formula	symmetry	system	theory	remark	E_form [eV/atom]
rhombohedral Mg3Zn4O7	R3m	R3m ordering, 43% unlike pairs	PBE	-	-1.95
monoclinic ordered W0.5Mo0.5Se0.5Te1.5	Pm	-	LAK	doubtful: it includes the strain energy of another functional's geometry	-0.12
rhombohedral MgSnN2 (magnesium tin nitride)	R3m	-	BLYP	-	-0.35
titanium aluminium carbide 312 MAX phase	-	-	rSCAN	doubtful: it includes the strain energy of another functional's geometry	-0.94
Na2ZnSiO4	C2221	-	r2SCAN	-	-2.37
orthorhombic ordered Si0.5Ge0.5O2	Cmmm	-	LDA	-	-2.61
orthorhombic ordered NaBiS1.5Se0.5	Imm2	-	PBEsol	doubtful: it includes the strain energy of another functional's geometry	-0.73
cubic KZnAs	F-43m	-	SevenNet-l3i5 (machine-learned potential)	-	-0.06
Ni2Ag3	P-3m1	-	PBE	-	0.35
MoCo	P4/mmm	-	PBE	-	0.13
trigonal ordered ZrGe0.75Sn0.25	P3m1	-	PBEsol	-	-0.14
orthorhombic CaMgTi2O6	Imm2	-	PBE	-	-2.97